Calculated properties

Au4Pb2As2PSb (Cm)
functional: TPSS
remark: doubtful: it includes the strain energy of another functional's geometry
energy of mixing from Au4Pb2P3Sb and Au4Pb2As3Sb in the Cm structure: 5.259 meV/atom